compound & symmetry & system & functional & remark & dissolution energy from the elemental solute [eV] \\
\hline
Nb3Cr3N & Fd-3m & dilute S solute & DFT (r2SCAN) & it replaces Cr; with a chemical potential of 0.0 eV for the replaced atom & -1.25 \\
cubic Ti3W & Fm-3m & dilute limit of Mn doping & DFT (r2SCAN) & it replaces W; with a chemical potential of -0.11 eV for the replaced atom & -0.78 \\
L10 platinum manganese & - & dilute limit of Si doping & DFT (r2SCAN) & it replaces Mn; with a chemical potential of -1.23 eV for the replaced atom & -0.16 \\
orthorhombic HfCoSi & Pnma & dilute limit of Fe doping & DFT (r2SCAN) & it replaces Co; with a chemical potential of -0.61 eV for the replaced atom & -0.07 \\
orthorhombic IrPdB & Fdd2 & dilute limit of Si doping & DFT (r2SCAN) & it replaces B; with a chemical potential of -0.81 eV for the replaced atom & -1.16 \\
orthorhombic ScNbB4 & Immm & dilute limit of Al doping & DFT (r2SCAN) & it replaces Nb; with a chemical potential of -2.84 eV for the replaced atom & -0.02 \\
B20 cobalt monosilicide & P213 & dilute limit of Ge doping & DFT (r2SCAN) & it replaces Si; with a chemical potential of -0.96 eV for the replaced atom & 0.15 \\
chromium aluminium carbide MAX phase & - & dilute limit of Ti doping & DFT (r2SCAN) & it replaces Cr; with a chemical potential of -0.06 eV for the replaced atom & -1.07 \\
ZrAl8C7 & R-3m & dilute Sn solute & DFT (r2SCAN) & it replaces Al; with a chemical potential of -0.39 eV for the replaced atom & 1.91 \\
cubic Sr11Ga4Sn3 & Fm-3m & dilute limit of Si doping & DFT (r2SCAN) & it replaces Sr; with a chemical potential of 0.0 eV for the replaced atom & -1.68 \\
E-phase TiNiSi & - & dilute limit of Zn doping & DFT (r2SCAN) & it replaces Si; with a chemical potential of -1.8 eV for the replaced atom & 0.39 \\
cubic Ti4ON3 & Pm-3m & dilute limit of Al doping & DFT (r2SCAN) & it replaces Ti; with a chemical potential of -1.0 eV for the replaced atom & 0.29 \\
rock-salt zirconium(III) nitride & Fm-3m & dilute fluorine-on-nitrogen substitution & DFT (r2SCAN) & with a chemical potential of -3.43 eV for the replaced atom & -3.29 \\
rutile-type ruthenia & - & dilute limit of Cu doping & DFT (r2SCAN) & it replaces Ru; with a chemical potential of -1.38 eV for the replaced atom & 0.28 \\
trigonal MnCoGe & P3m1 & dilute limit of Ga doping & DFT (r2SCAN) & it replaces Ge; with a chemical potential of 0.0 eV for the replaced atom & -0.09 \\
cubic niobium(III) nitride & Fm-3m & dilute limit of Pt doping & DFT (r2SCAN) & it replaces N; with a chemical potential of -1.78 eV for the replaced atom & 2.67 \\
TiCoSi & Pnma & dilute P solute & DFT (r2SCAN) & it replaces Si; with a chemical potential of -1.37 eV for the replaced atom & -2.44 \\
tetragonal SrMg4Sn2 & P42/mnm & dilute limit of P doping & DFT (r2SCAN) & it replaces Sn; with a chemical potential of -0.78 eV for the replaced atom & -1.33 \\
cubic Ti7TaC8 & Fm-3m & dilute limit of La doping & DFT (r2SCAN) & it replaces Ti; with a chemical potential of -1.97 eV for the replaced atom & 4.99 \\
orthorhombic dinickel germanide & - & dilute boron-on-germanium substitution & DFT (r2SCAN) & with a chemical potential of -0.4 eV for the replaced atom & 0.24 \\
monoclinic Rh4Si5 & P21/m & dilute limit of P doping & DFT (r2SCAN) & it replaces Si; with a chemical potential of -0.1 eV for the replaced atom & -0.06 \\
B20-type manganese monogermanide & - & dilute limit of Ta doping & DFT (r2SCAN) & it replaces Mn; with a chemical potential of -0.31 eV for the replaced atom & -0.40 \\
alpha-titanium aluminium carbide 312 & - & dilute limit of Co doping & DFT (r2SCAN) & it replaces Al; with a chemical potential of -0.78 eV for the replaced atom & 1.10 \\
orthorhombic BaNi2Si & Pmmn & dilute limit of Ga doping & DFT (r2SCAN) & it replaces Si; with a chemical potential of -1.82 eV for the replaced atom & -1.17 \\